Calculated properties

* TiN in Fm-3m, #225, carbon interstitial, most stable site, C taken from CH4 with release of H2: r²SCAN+rVV10 on rescaled r²SCAN geometries (remark: not checked against measurements) energy of solution ΔE_sol (ZPE not included) 6.92 eV, zero-point-corrected dissolution energy (zero-point term from r²SCAN) 6.38 eV
* an extra Ag atom in amorphous La2O3, charge 0, mean over cells' lowest sites: r²SCAN+rVV10 on r²SCAN geometries (remark: not checked against measurements; a learned potential made the glass; the glass settled further in some cells) insertion energy relative to bulk Ag 1.60 eV, formation energy with μ_Ag set to the energy of an isolated Ag atom -1.57 eV
* IrO2 in P42/mnm, #136, zirconium-on-iridium substitution: PBEsol on r²SCAN geometries (remark: not checked against measurements) defect formation energy of dissolved Zr, chemical potentials fixed by bulk Zr and bulk Ir -6.63 eV
* Al2Pt in Fm-3m, #225, lanthanum-on-platinum substitution: r²SCAN (remark: not checked against measurements) defect formation energy of dissolved La, chemical potentials fixed by bulk La and bulk Pt 3.71 eV
* amorphous CaMgSi2O6 network, one He atom, at one cell's lowest site, centred 2.59 Å from the nearest atom of the undisturbed glass, closest contact He to Ca 2.60 Å: r²SCAN on r²SCAN+rVV10 geometries (remark: not checked against measurements; a learned potential made the glass) binding energy of the dissolved species in the host (free gas as zero, negative if bound) 0.09 eV
* interstitially incorporated Ni in amorphous Hf2Si2O5N2, charge +2, Fermi level at mid-gap, mean over cells' lowest sites: r²SCAN+rVV10 on r²SCAN geometries (remark: not checked against measurements; a learned potential made the glass) insertion energy relative to bulk Ni 1.27 eV, formation energy with μ_Ni set to the energy of an isolated Ni atom -3.58 eV
* amorphous La2Si2O7 network, one Kr atom, at one cell's lowest site, centred 1.35 Å from the nearest atom of the undisturbed glass, closest contact Kr to O 3.02 Å: r²SCAN on r²SCAN+rVV10 geometries (remark: not checked against measurements; a learned potential made the glass; bonds of the glass change; counted from a lower form of the glass) binding energy of the dissolved species in the host (free gas as zero, negative if bound) 0.72 eV
* an extra W atom in amorphous Si2N2O, charge +2, Fermi level at mid-gap, mean over cells' lowest sites: PBEsol on r²SCAN geometries (remark: not checked against measurements; a learned potential made the glass; the guest binds to a flaw of the glass in some cells; this method may prefer other sites) insertion energy relative to bulk W 5.05 eV, formation energy with μ_W set to the energy of an isolated W atom -4.10 eV
* RhSi in Pnma, #62, iron-on-rhodium substitution: optB86b-vdW on r²SCAN geometries (remark: not checked against measurements) defect formation energy of dissolved Fe, chemical potentials fixed by bulk Fe and bulk Rh 1.17 eV
* MoC in P-6m2, #187, fluorine interstitial, most stable site, F taken from HF with release of H2: PBEsol on rescaled r²SCAN geometries (remark: not checked against measurements) energy of solution ΔE_sol (ZPE not included) 5.09 eV, zero-point-corrected dissolution energy (zero-point term from r²SCAN) 5.05 eV
* WSi2 in I4/mmm, #139, osmium-on-silicon substitution, rich limits set by the pure elements or spontaneous vacancies, ignoring other compounds: PBEsol on r²SCAN geometries (remark: not checked against measurements; may not be converged with the cell's size) defect formation energy of dissolved Os, W-rich chemical potentials, bulk Os reference 3.20 eV, defect formation energy of dissolved Os, Si-rich chemical potentials, bulk Os reference 3.87 eV
* ZrN in Fm-3m, #225, antimony-on-zirconium substitution, rich limits set by the pure elements or spontaneous vacancies, ignoring other compounds: RPBE on r²SCAN geometries (remark: not checked against measurements) defect formation energy of dissolved Sb, Zr-rich chemical potentials, bulk Sb reference 6.22 eV, defect formation energy of dissolved Sb, N-rich chemical potentials, bulk Sb reference 4.25 eV
* Al2Au in Fm-3m, #225, Ar trapped at a vacancy of Au, Ar next to 8 Al, including the vacancy's formation, Ar taken from Ar gas, removed Au referred to the pure element: PBEsol on rescaled r²SCAN geometries (remark: not checked against measurements) energy of solution ΔE_sol (ZPE not included) 6.80 eV, zero-point-corrected dissolution energy (zero-point term from r²SCAN) 6.82 eV
* TiSi2 in Cmcm, #63, magnesium-on-silicon substitution, the lowest of the inequivalent sites, rich limits set by the pure elements or spontaneous vacancies, ignoring other compounds: r²SCAN (remark: not checked against measurements) defect formation energy of dissolved Mg, Ti-rich chemical potentials, bulk Mg reference 0.02 eV, defect formation energy of dissolved Mg, Si-rich chemical potentials, bulk Mg reference 0.73 eV
* Al3Nb in I4/mmm, #139, nickel-on-niobium substitution, rich limits set by the pure elements or spontaneous vacancies, ignoring other compounds: PBEsol on r²SCAN geometries (remark: not checked against measurements) defect formation energy of dissolved Ni, Nb-rich chemical potentials, bulk Ni reference 1.34 eV, defect formation energy of dissolved Ni, Al-rich chemical potentials, bulk Ni reference -0.36 eV
* interstitially incorporated Co in amorphous Ta2O5, charge +3, Fermi level at mid-gap, mean over cells' lowest sites: r²SCAN (remark: not checked against measurements; a learned potential made the glass) insertion energy relative to bulk Co 0.10 eV, formation energy with μ_Co set to the energy of an isolated Co atom -4.53 eV